Simulation summary

3-hexyne adsorbed on amorphous HfO2 with 6.7 OH per nm², coverage 0.84 per nm², intact / r2SCAN+rVV10 (remark: one small patch, and a learned potential made the glass) / min. d(C–Hf), adsorbate C to surface Hf: 2.99 Å
splitting of a free SbOF molecule into neutral SbO and F fragments / PBE0-D3(BJ)//ωB97X-D3(BJ) (remark: not checked against measurements) / D_0: 4.56 eV
surface reaction CH2C(O)CHC(CH2)O(ads) + O(ads) → CH2C(O)CHC(CH)O(ads) + OH(ads) on Mo(321) / r2SCAN+rVV10//rev-vdW-DF2 (remark: not checked against measurements) / reaction energy with each species adsorbed separately: 0.00 eV
a-SiO2 (4.1 OH/nm²), reaction OH* + MeSH → SMe* + H2O (MeSH = methanethiol), cell footprint 1.45 nm², gas pressure set to 10 Pa / transition-state theory on HSE06-D3(BJ)//r2SCAN+rVV10 (remark: r2SCAN+rVV10 missed its lab check on sticking probabilities; one patch of a glass that a learned potential made; the adsorbed and transition states count from slightly different forms of the surface; the reference surface relaxed to a lower form; the slab has a lower form) / Arrhenius activation energy referenced to the adsorbed state at 250 °C: 1.78 eV / log k (base 10, k in s⁻¹) for the surface reaction from the adsorbed state at 250 °C: -6.3